First-principles data

| Compound | Symmetry | Functional | Mean atomic volume [Å³ per atom] |
|---|---|---|---|
| AuIn4S3 | Pmmn | r2SCAN+rVV10 | 24.2 |
| Ba$_2$AlTe$_3$O$_{12}$ | R-3m | DFT-r2SCAN | 14.4 |
| Ca$_2$ZrVO$_6$ | P2$_1$/c | r2SCAN+U | 11.8 |
| ScAl | P4/mmm | DFT-r2SCAN | 19.4 |
| Na$_2$CrZr$_2$S$_6$ | C2/m | DFT-r2SCAN | 20.9 |
| DyCoH$_6$ | R-3m | DFT-r2SCAN | 7.3 |
| ordered Cs$_{0.5}$Li$_{0.5}$DyS$_2$ | Cmcm | r2SCAN+rVV10 | 24.3 |
| Sr$_2$GaTiO$_6$ | Fm-3m | DFT-r2SCAN | 11.9 |
| La$_3$PtTe$_2$ | I4/mmm | r2SCAN+rVV10 | 32.1 |
| LiCu$_6$Al | P-6m2 | DFT-r2SCAN | 11.8 |
| Ba2CePaO6 | Fm-3m | DFT-r2SCAN | 18.1 |
| PdPtCu$_{14}$ | Amm2 | DFT-r2SCAN | 12.0 |